[r2SCAN+D3(BJ)-ATM] Cl2 Pt1 Te1, Vac_Pt^0 defect in a sheet, 32-atom cell (remark: doubtful): ionization potential = 6.63 eV
[r²SCAN] Zr-Mo-Ir compound Zr4MoIr3 (I4/mmm, no. 139), Ru_Ir defect (site 2 of 2), 1 in 12: DOS near E_F (about ±0.4 eV) = 0.428 states/eV per atom
[HSE] Mg-Pd-Au compound Mg8PdAu2 (Immm, no. 71): computed bandgap energy = 0.00 eV
[GGA-PBEsol] hafnium ruthenium nickel silicide HfRuNiSi2 (I-4m2, no. 119), Hf_Ru^0 defect, 25-atom cell: DOS near E_F (about ±0.4 eV) = 0.487 states/eV per atom
[GGA-PBEsol] zirconium nitride Zr2N (I4_1/amd, no. 141), (0 0 1) surface plane, 11.9 Å film: electron work function = 3.26 eV
[GGA-PBEsol] Nb2Mo3 (C2/m) (remark: without LO-TO splitting): highest optical phonon frequency at Γ = 256 cm-1
[GGA-PBEsol] ordered Zn0.5Hg0.5Te0.25Se0.75 (Cm, no. 8): average volume per atom = 26.9 A^3/atom
[r²SCAN] barium lanthanum tin oxide BaLa2SnO6 (P2_1/c, no. 14), (0 0 1) surface plane, 4.4 Å film: electron affinity (EA) = 1.15 eV
[r2SCAN+rVV10] calcium cobalt oxide Ca2Co3O8 (C2/m, no. 12), N_O defect (site 1 of 3), 1 in 16 (remark: doubtful: it includes the strain energy of another functional's geometry): substitution energy E_sub = 3.67 eV
[r²SCAN] strontium magnesium chromium nitride SrMg2CrN4 (Pmn2_1, no. 31): hole effective mass (harmonic mean over directions) = 1.808 m_0
[SevenNet-l3i5 (machine-learned potential)] gadolinium rhodium silicide GdRhSi (Pnma, no. 62): shear modulus (VRH average) = 40.19 GPa, VRH Young's modulus = 108.3 GPa, Voigt-Reuss-Hill Poisson ratio ν_VRH = 0.348, aggregate compressional wave velocity V_P = 4.474 km s⁻¹, shear sound speed (polycrystalline) = 2.163 km s⁻¹, Debye temperature Θ_D from the average sound velocity = 273.3 K
[HSE] Ba2ScAsO6 (Fm-3m), P substituting for As, 1 in 4 (remark: doubtful: it includes the strain energy of another functional's geometry): substitution energy E_sub = -1.71 eV
[HSE] Zr-Ag-Al compound ZrAgAl (Cmcm, no. 63), (1 1 0) surface plane, 9.1 Å film: computed bandgap energy = 0.00 eV
[HSEsol] Lu-Pt compound Lu2Pt (Pnma, no. 62), (0 1 0) surface plane, 6.9 Å film: electron work function = 3.39 eV
[GAM] Na-Au-In compound Na3AuIn2 (Fd-3m, no. 227), In_i^0 defect, 24-atom cell: DOS near E_F (about ±0.4 eV) = 0.361 states/eV per atom
[r²SCAN] HfW2C2 (R-3m): DOS near E_F (about ±0.4 eV) = 0.405 states/eV per atom
[rMS-RPBEl] ruthenium nickel boride Ru2NiB2 (P4/mbm, no. 127), Pt_Ni defect, 1 in 8: DOS near E_F (about ±0.4 eV) = 0.632 states/eV per atom
[MACE-MPA-0 (machine-learned potential)] lanthanum cobalt platinum silicide LaCo2Pt2Si (Cmmm, no. 65): mixing enthalpy with respect to Cmmm LaPt4Si and Cmmm LaCo4Si = -80.89 meV per atom
[optB88-vdW] I1 Mo3 Se3 (R-3, no. 148): DOS near E_F (about ±0.4 eV) = 0.503 states/eV per atom
[GGA-PBEsol] zirconium titanium indium selenide Zr3TiIn3Se8 (R-3m, no. 166), Vac_Zr^0 defect, 30-atom cell: average outward movement of the atoms coordinating the defect site = -0.135 Å, displacement d_max of the most displaced host atom = 0.637 Å
[PET-OMAD-S+D3(BJ) (machine-learned potential)] As1 Cl1 Se1 (P3m1, no. 156): lowest ω_opt(Γ) (< 0 if imaginary) = 116.2 cm-1
[HSE] At3 K1 Rb2 (P-3m1, no. 164), (11-20) surface plane, 5.2 Å film: computed minimum direct band gap = 3.980 eV
[GGA-PBEsol] monoclinic lanthanum orthoniobate, (1 1 0) surface plane, 14.6 Å film: ionization potential = 4.95 eV
[r2SCAN+D3(BJ)] ordered MoS0.5SeTe0.5 (C2/m, no. 12), two-dimensional structure, 1 layer: energy of cleavage = 0.43 J m-2